DFT-r2SCAN gives AgCdGaTeSe2 [C222_1] a bulk modulus of 50 GPa.
Experimentally, GaTeBr (phase not stated) has a density of 4.83 g/cm³. HSE06+D3 predicts that GaTeBr [Pmn2_1] has a computed least direct gap of 2.71 eV, a density of 4.98 g/cm³ and an energy above competing phases of 25 meV/atom.
DFT-r2SCAN predicts that Ag2CdSiTe4 (110) [I-4] has a surface energy of 0.38 J/m².
DFT-r2SCAN gives CsMoBr4 [P21/c] (temperature: 200) a share of the heat-carrying phonons' scattering that is by four-phonon collisions at 200 K by the Boltzmann equation in r2SCAN of 16.4 % and a free path beyond which half of the heat is carried at 200 K by the Boltzmann equation in r2SCAN of 5.1 nm.